Computed values

Si0.5Ge0.5(100), with OH on each dimer's Si and H on its Ge, on alternate sides of the row versus amorphous HfO2 with 6.7 OH per nm², initial uptake of tetrakis(dimethylamido)hafnium with no inhibitor, P_prec = 10 Pa / transition-state theory on rev-vdW-DF2//r2SCAN+rVV10 (no better than guessing on published processes) (remark: this method missed its lab check on sticking probabilities; first steps on ideal surfaces, not a film's selectivity; one patch of a glass that a learned potential made; this approach missed its lab check on selectivity; uptake on hydroxylated SiGe may be too high) / decadic logarithm of the precursor uptake rate on hydroxylated SiGe divided by that on HfO2 at 150 °C 0.0 / decadic logarithm of the precursor uptake rate on hydroxylated SiGe divided by that on HfO2 at 250 °C 0.0 / decadic logarithm of the precursor uptake rate on hydroxylated SiGe divided by that on HfO2 at 350 °C 0.2